Calculated properties

Task: estimate the DFT-HSE06 result for nickel disilicide (NiSi₂) [Fm-3m].
Answer: lowest zone-center optical phonon frequency (negative if imaginary) 313.9 1/cm

Task: estimate the GFN1-xTB (tight binding) result for TiGe3C4 [R3m].
Answer: lowest zone-center optical phonon frequency (negative if imaginary) 86.80 1/cm

Task: estimate the r2SCAN+D3(BJ) result for 2H-TaS2 [P63/mmc] (+3% uniaxial strain along [11-20], other dimensions held).
Answer: lowest zone-center optical phonon frequency (negative if imaginary) 23.81 1/cm

Task: estimate the DFT-r2SCAN result for intermetallic Ca₂CuGa [Fm-3m].
Answer: lowest zone-center optical phonon frequency (negative if imaginary) 62.93 1/cm, EPC constant λ 0.626 and electronic mean free path ℓ at room temperature 4.560 nm

Task: estimate the PET-MAD-S 1.6 (machine-learned potential) result for intermetallic V₂CuGa [Pmmm].
Answer: lowest zone-center optical phonon frequency (negative if imaginary) 127.9 1/cm

Q: What does MACE-MPA-0 (machine-learned potential) give for Ba2ScAuO6 [Fm-3m]?
A: The lowest zone-center optical phonon frequency (negative if imaginary) is 102.9 1/cm.

Q: What does DFT-r2SCAN give for MgCd₂S₂Se [I-4m2] ((001)-plane biaxial strain: +1.6%)?
A: The lowest zone-center optical phonon frequency (negative if imaginary) is 47.59 1/cm, the average κL at room temperature is 7.265 W/(m·K), the lattice thermal conductivity perpendicular to the c axis at room temperature is 8.155 W/(m·K) and the average lattice thermal conductivity of the isotopically pure crystal at room temperature is 7.444 W/(m·K).

Q: What does PET-OMat-S+D3(BJ) (machine-learned potential) give for Sn₃S₂Se₄ [Cm] ((001)-plane biaxial strain: +1.5%)?
A: The lowest zone-center optical phonon frequency (negative if imaginary) is 56.67 1/cm.